First-principles data

Compound & Case & Functional & Remark & Ir 4f7/2 core-level binding energy (CLBE, Fermi-level reference, aligned to one measured peak) [eV] & Ir 4f7/2 chemical shift referenced to the substrate's own Ir 4f7/2 line [eV] \\
\hline
clean Ir(111) & surface Ir atom (bonded to 9 Ir, and to N of the adsorbate; 0.1 Å above the adsorbate-free surface's top heavy atom) beside reacted SiH2(NMe2)2 (split into C4H12N2Si (on Ir) and 2 × H (on Ir)), adsorbed at an areal density of 0.98/nm² & PBEsol ΔSCF on r2SCAN+rVV10 geometries & its lab check passed, but had no case like this; other products may be lower & 60.68 & -0.12 \\